DFT results

cubic ZrO₂ (111) slab model (space group P4̄3m, 5 cation layers, no substrate), with 2 × (O replaced by NH) on each face per 45 Å² cell | PBEsol on r2SCAN+rVV10 geometries (remark: not checked against measurements; the film left that phase as it relaxed, and what it became depends on the search; the bare film was held to its symmetry) | formation energy per NH replacing one O of the pristine slab, using NH₃ and producing H₂O (negative if favorable): 0.917 eV
suspended 5-cation-layer-thick membrane cut parallel to the (011) plane of polar orthorhombic HfO₂ (Pmn2_1), indexed on a 3.4 × 5.1 × 3.8 Å cell, 1×2 cell, with 1 × (O²⁻ added on the positive face and O²⁻ taken off on the negative face) per 87 Å² cell | one-shot HSE06 on r2SCAN+rVV10 orbitals and geometries (remark: not checked against measurements; includes the effect of the field from its faces' net charge; it may have no barrier to the lower form; rough, as the bare film leaves this phase; only metastable) | surface charge-pair formation energy E_f with respect to the clean film (per pair, negative when favoured): 4.895 eV